a-SiO2 surface at a coverage of 4.1 F nm⁻², etch step (*O)SiF3 + HF(g) + NH3(g) → *OH + NH3(g) + SiF4(g) (HF breaking the last Si-O back bond, with NH3 as the proton's relay; once the site has reacted with 1 HF), at the Si that starts bonded to F at 1.56, F at 1.57, F at 1.57 and O at 1.61 Å, whose 1.61 Å bond breaks, 1.45 nm² cell
functional: HSE06-D3(BJ)//r²SCAN+rVV10
remark: one edge is a state of the slab's back; one patch of a glass that a learned potential made; one site of one small amorphous model; the surface is metastable, as it has a lower form
calculated energy gap Eg of the thin slab with its surface states prior to the reaction: 7.63 eV
pre-reaction highest occupied energy level of the slab with respect to vacuum: -9.85 eV
pre-reaction lowest unoccupied energy level of the slab with respect to vacuum: -2.22 eV
calculated band gap Eg of the thin slab after reaction (surface states included, any gas-phase product removed): 7.54 eV
highest occupied energy level of the slab relative to vacuum after the reaction step and removal of any gaseous product: -9.30 eV
bottom of the slab's unoccupied states relative to vacuum at the end of the step, with any evolved gas removed: -1.76 eV